Calculated properties

Cu (Fm-3m), free-standing 3.04 nm thick (100) film, 17 atomic layers, 300 K, current along [001] | DFT-r2SCAN (remark: not checked against measurements) | ballistic conductance per width G/W at -0.2 eV relative to the Fermi level: 40.4 G₀/nm | ballistic conductance per width G/W at -0.1 eV relative to the Fermi level: 41.1 G₀/nm | ballistic conductance per width G/W at +0.1 eV relative to the Fermi level: 42.8 G₀/nm | ballistic conductance per width G/W at +0.2 eV relative to the Fermi level: 43.0 G₀/nm
amorphous ternary oxide containing gallium and zinc in a mole ratio of 1 to 1, O atom (bonded to 1 Ga and 3 Zn; 2.67 Å from the defect) at interstitial H (charge -1; as H on metal; nearest metals Zn at 1.7 Å, Zn at 1.9 Å, Zn at 2.3 Å, Zn at 2.8 Å and Zn at 3.0 Å) | DFT-r2SCAN (remark: such values missed their lab check; a learned potential made the glass; usually not the lowest form at this charge; includes a lasting rearrangement of the glass) | nuclear quadrupole coupling constant C_Q of ¹⁷O: 2.15 MHz | EFG asymmetry parameter η: 0.71